DFT results

crystal & space group & case & functional & remark & result \\
\hline
Ag1 Ca2 Pt3 & R-3m, no. 166 & - & HSE06 & - & DOS within ~0.2 eV of EF 0.423 states/eV per atom \\
Nb2 Si2 Ti1 & P4/mbm, no. 127 & -2.25% biaxial strain parallel to (001) & SCAN+rVV10 & - & DOS within ~0.2 eV of EF 0.258 states/eV per atom \\
Te6 Ti1 V1 Zr1 & Cm, no. 8 & +1.6% biaxial strain parallel to (001), zero out-of-plane strain & rVV10 & - & DOS within ~0.2 eV of EF 0.655 states/eV per atom; spin polarization near the Fermi level 62.00 %; largest single-site spin moment (m_max) 1.619 Bohr magnetons; strain energy 3.626 meV/atom; mean in-plane stress (negative in compression) 1.131 GPa \\
Co1 Ge1 Ti1 & P-62m, no. 189 & under 10 GPa pressure & PBEsol & - & DOS within ~0.2 eV of EF 0.782 states/eV per atom; largest single-site spin moment (m_max) 0.000 Bohr magnetons \\
Ga2Al2N3P & R3m & - & HSE06 & - & DOS within ~0.2 eV of EF 0.054 states/eV per atom \\
Au1 Ca1 Cd3 & I4mm, no. 107 & - & SOGGA & - & DOS within ~0.2 eV of EF 0.466 states/eV per atom \\
Ag1 Au3 Cu1 Sn3 & P3m1, no. 156 & - & vdW-DF2 & - & DOS within ~0.2 eV of EF 0.368 states/eV per atom \\
Ag1 Mg3 Nb6 & Amm2, no. 38 & constrained to the Nb6AgHg3 lattice & HSE06 & - & DOS within ~0.2 eV of EF 0.587 states/eV per atom \\
Mg2Zr2Mn & I4/mmm & - & LAK & - & DOS within ~0.2 eV of EF 0.656 states/eV per atom \\
K1 Np2 Te6 & Immm, no. 71 & +3% biaxial strain parallel to (001), zero out-of-plane strain & PBEsol & - & DOS within ~0.2 eV of EF 1.748 states/eV per atom; spin polarization near the Fermi level 90.03 %; strain energy 16.92 meV/atom; mean in-plane stress (negative in compression) 2.636 GPa \\
Fe2 Mn1 Pd1 & Fm-3m, no. 225 & under 15 GPa pressure & r2SCAN & - & DOS within ~0.2 eV of EF 0.699 states/eV per atom; mean magnitude of the group velocity on the Fermi surface 3.342 10⁵ m/s; spin polarization near the Fermi level -68.90 %; largest single-site spin moment (m_max) 3.264 Bohr magnetons \\
Ba2 In4 Ir1 Pt1 & Amm2, no. 38 & - & BLYP & doubtful & DOS within ~0.2 eV of EF 0.435 states/eV per atom \\
S2 Se4 Sn1 V2 & C2/m, no. 12 & - & r2SCAN+D3(BJ) & - & DOS within ~0.2 eV of EF 0.407 states/eV per atom \\
Ag2 Cr1 Cu2 Te4 & C2/m, no. 12 & constrained to the Na2Cu2CrTe4 lattice & HSE06 & - & DOS within ~0.2 eV of EF 0.230 states/eV per atom; spin polarization near the Fermi level 7.99 %; largest single-site spin moment (m_max) 3.543 Bohr magnetons \\
Ti2GaC MAX phase & P63/mmc & +2.4% uniaxial strain along [0001], other dimensions held & MS-PBEl & - & DOS within ~0.2 eV of EF 0.333 states/eV per atom; strain energy 6.033 meV/atom; uniaxial tensile stress (negative in compression) 5.287 GPa \\
CoNi4Fe3 & Cmm2 & - & r2SCAN & - & DOS within ~0.2 eV of EF 0.730 states/eV per atom; spin polarization near the Fermi level -64.22 %; largest single-site spin moment (m_max) 2.907 Bohr magnetons \\
C2 Hf1 Ti2 & P3m1, no. 156 & under 10 GPa pressure & r2SCAN & - & DOS within ~0.2 eV of EF 0.340 states/eV per atom \\
As1 C2 Se1 Sn4 & P-6m2, no. 187 & - & HSE06 & - & DOS within ~0.2 eV of EF 0.210 states/eV per atom \\
Ag1 Au2 Cu1 In2 & P3m1, no. 156 & - & TM & - & DOS within ~0.2 eV of EF 0.254 states/eV per atom \\
C1 N1 V1 Zr1 & P4mm, no. 99 & constrained to the TiZrCN lattice & optB88-vdW & - & DOS within ~0.2 eV of EF 0.575 states/eV per atom \\
Y2AuZn & Fm-3m & - & PBEsol & - & DOS within ~0.2 eV of EF 0.716 states/eV per atom; mean magnitude of the group velocity on the Fermi surface 4.136 10⁵ m/s; arithmetic mean of the Voigt and Reuss shear moduli 34.00 GPa; VRH-averaged elastic modulus E 89.63 GPa; elastic stiffness constant C11 115.9 GPa; elastic stiffness constant C12 65.28 GPa \\
Ti2V2C3 & R3m & -1% biaxial strain in the (0001) plane & r2SCAN & - & DOS within ~0.2 eV of EF 0.426 states/eV per atom; strain energy 3.200 meV/atom; mean in-plane stress (negative in compression) -4.786 GPa \\
Cr3 Fe5 & Cmmm, no. 65 & -2% biaxial strain parallel to (001) & r2SCAN & doubtful & DOS within ~0.2 eV of EF 0.972 states/eV per atom; spin polarization near the Fermi level -24.35 %; largest single-site spin moment (m_max) 2.233 Bohr magnetons \\
Ag2 Al2 Y1 & I4/mmm, no. 139 & - & PBEsol & - & DOS within ~0.2 eV of EF 0.525 states/eV per atom \\